Calculated properties

clean Mo(110) compared with amorphous SiO2 with an OH density of 4.1 nm⁻², initial uptake of HfCl4 after the inhibitor pyridine (100 Pa; a layer with a one-molecule gap in each cell wherever it stays), precursor partial pressure 10 Pa; transition-state theory on optB88-vdW//r²SCAN+rVV10 (no better than guessing on published processes) (remark: r2SCAN+rVV10 missed its lab check on sticking probabilities; first steps on ideal surfaces, not a film's selectivity; one patch of a glass that a learned potential made; the limits are for a further step that takes 1 s or no time; the slab has a lower form; this approach missed its lab check on selectivity; uptake on Mo(110) is rough); minimum log10 ratio of the uptake rate on Mo(110) to that on SiO2 at 150 °C: -7.0; minimum log10 ratio of the uptake rate on Mo(110) to that on SiO2 at 250 °C: -8.9; minimum log10 ratio of the uptake rate on Mo(110) to that on SiO2 at 350 °C: -10.2; upper limit of log10(R_Mo(110)/R_SiO2) for uptake at 150 °C: 0.0; upper limit of log10(R_Mo(110)/R_SiO2) for uptake at 250 °C: 0.0; upper limit of log10(R_Mo(110)/R_SiO2) for uptake at 350 °C: 0.0